compound, symmetry, case, theory, formation energy [eV/atom], experiment
Rb2GeO3, Cmc21, no spin, DFT-HSE06, -1.74, -
Mg2GeSeBr2Cl2, P3m1, -, DFT-r2SCAN, -1.48, -
BaF2 (barium fluoride), "P4/nmm, tetragonal", -, DFT-r2SCAN, -4.13, BaF2 (Fm-3m): formation enthalpy = -1200 kJ/mol (298 K)
Fe8SnSe18 (iron tin selenide), "P21/c, monoclinic", -, r2SCAN+rVV10, -0.31, -
CsTi3O6 (cesium titanium oxide), "Cm, monoclinic", -, DFT-r2SCAN, -3.09, -
Hf2GeAs, "P63/mmc, hexagonal", -, DFT-r2SCAN, -0.90, -
MnGe7V8O32, "Fmm2, orthorhombic", -, r2SCAN+U, -2.19, -
4Hb-TaSe2, P63/mmc, -, r2SCAN+rVV10, -0.93, -
Mn2FeRh4Sb (manganese iron rhodium antimonide), "I41/amd, tetragonal", -, DFT-r2SCAN, -0.43, -
K2HgCd2Te4 (potassium mercury cadmium telluride), "C2/c, monoclinic", -, r2SCAN+rVV10, -0.73, -
CuNi14CoTh16N32, "Cm, monoclinic", -, DFT-r2SCAN, -1.05, -
γ-Ca3(PO4)2, -, -, DFT-r2SCAN, -3.12, "Ca3(PO4)2 (β, R3c): formation enthalpy = -4120.8 kJ/mol (single crystal, 298 K)"